Calculated properties

With DFT-PBEsol, we obtain for a single rhodium adatom on rhodium (111) with lead on a quarter of the top-layer lattice sites (remark: the added element's arrangement is assumed) an adatom–Rh bond length (shortest) at the lowest-barrier diffusion transition state of 2.31 Å, a saddle-point height over the outermost atom of the clean surface, lowest-energy hopping path of 1.33 Å, a Bader charge in the transition state (TS) of the easiest hop of -0.13 e and an unsigned Hirshfeld spin moment of the adatom in the transition state for the easiest hop of 0.00 Bohr magnetons.